Compound	Symmetry	Case	Functional	Result
SrPb2F6	Immm, #71	-	r2SCAN	lowest optical phonon at the zone centre (negative if imaginary) 53.91 cm⁻¹; mean electronic relative permittivity 2.830; long-wavelength refractive index (mean over directions) 1.682
LaIr	C2/m	-	HSE06	theoretical band gap 0.00 eV
Mg2CdZn2Te5	R3m, #160	-	vdW-DF-cx	theoretical smallest direct gap 1.104 eV
ZrNi6Al	P4/mmm, #123	4 GPa	r2SCAN+SOC	density of states within about 0.2 eV of the Fermi level 0.695 states/eV per atom